(101)-oriented Ga3Ta5 surface [I4/mcm], 11.3 Å slab | GAM (remark: doubtful: it includes the strain energy of another functional's geometry) | γ_surf 2.78 J m⁻²
(100)-oriented AgTi3 surface [P4/nmm], 5.7 Å slab | PET-OMAD-S (machine-learned potential) (remark: doubtful: the cells may differ in a second way, such as a distortion that only some of them made, so their differences needn't come from the stated change) | γ_surf 1.87 J m⁻²
(11-20)-oriented Ag2CSc2 surface [R-3m], 9.7 Å slab | DFT (r2SCAN) | γ_surf 1.37 J m⁻²
(110)-oriented NbNi2 surface [Cmcm], 7.7 Å slab | hybrid DFT (HSE06) (remark: doubtful: it includes the strain energy of another functional's geometry) | γ_surf 2.31 J m⁻²
(110)-oriented NiRu4Y5 surface [P4/mmm], 9.5 Å slab | hybrid DFT (HSE06) (remark: doubtful: it includes the strain energy of another functional's geometry) | γ_surf 1.68 J m⁻²
(001)-oriented IrPdSr4 surface [C2/c], 6.4 Å slab | DFT (r2SCAN) | γ_surf 0.36 J m⁻²
(101)-oriented Ga2MoNb2 surface [P4/mbm], 10.9 Å slab | HISS (remark: doubtful: it includes the strain energy of another functional's geometry) | γ_surf 2.71 J m⁻²
(010)-oriented AsGaIn2P2 surface [Cm], 8.2 Å slab | hybrid DFT (HSE06) | γ_surf 0.62 J m⁻²
V2W7 [P-3m1], (10-10) surface, 15.2 Å film | PET-MAD-S 1.6 (machine-learned potential) | γ_surf 3.74 J m⁻²
(11-20)-oriented CuGe surface [P63/mmc], 11.3 Å slab | DFT (LDA) (remark: doubtful: it includes the strain energy of another functional's geometry) | γ_surf 1.43 J m⁻²
(010)-oriented Cu2SSe3SiZn surface [Cm], 7.7 Å slab | DFT (LDA) (remark: doubtful: it includes the strain energy of another functional's geometry) | γ_surf 0.72 J m⁻²
(100)-oriented Nb2Ru5Ta surface [Pbam], 13.5 Å slab | DFT (LDA) (remark: doubtful: it includes the strain energy of another functional's geometry) | γ_surf 3.39 J m⁻²